Computed values

Within LC-ωPBE-D3(BJ)/SMD//B3LYP-D4, Si–Si bond scission in SiH2F-SiH3 (Si cluster model) by aqueous F⁻ in the presence of NH4⁺ (3 additional explicit water molecules, 1 M preassociated etchant, associative pathway) (remark: this method missed its lab check; no saddle was found, so a constrained structure stands in for it) is found to have a ΔG_TS1 relative to the sum of the isolated reactants (Si–F bond making, T = 25 °C) of 27.1 kJ mol⁻¹.
Within PBE0-D3(BJ)/SMD//B3LYP-D4, the OH⁻/N(CH3)4⁺ etching of the Ge-H bond of the Ge(GeH3)3-H cluster (model for Ge) in water (microsolvated by 3 additional H2O, c(preassociated etchant) = 1 mol/L, direct path without an adduct) (remark: this method missed its lab check; no saddle was found, so a constrained structure stands in for it; in ωB97M-V/SMD it lies below a neighboring minimum, so is no barrier from that side) is found to have a free energy of TS1 (forming Ge-O, breaking Ge-H) relative to isolated reactants at 25 °C of 112.4 kJ mol⁻¹.